compound; symmetry; system; functional; remark; result
hexagonal silicon carbide; P63mc, No. 186; O substituting for C at an a-type threading edge dislocation (TED), 4H, Burgers vector b = 1/3⟨11-20⟩, dislocation line ∥ [0001], (1-100) glide plane, most stable core found, one defect every 10.1 Å along the dislocation; DFT (r2SCAN); "this method missed its lab check in Si; may not be converged with the cell's size; a better reconstructed core would probably bind less"; "defect–dislocation interaction energy at EF = Eg/2 above the VBM, attraction counted as positive, charge 0 at the core and +2 in bulk 4.82 eV; segregation energy to the dislocation for charge state +2, sign chosen so that positive means attraction 3.25 eV; segregation energy to the dislocation for charge state +1, sign chosen so that positive means attraction 4.70 eV; segregation energy to the dislocation for charge state 0, sign chosen so that positive means attraction 5.87 eV"
GaAs; F-43m; Ti on Ga's site at the Ga core of the 30° Shockley partial, Burgers vector 1/6⟨112⟩, line along ⟨110⟩, glide plane (111), core structure: glide set, with its core atoms paired along the line, one defect per 16.0 Å of line; dielectric-dependent r2SCAN hybrid on r2SCAN geometries; the same calculation in r2SCAN missed its lab check in Si; segregation energy to the dislocation for charge state 0, sign chosen so that positive means attraction 0.42 eV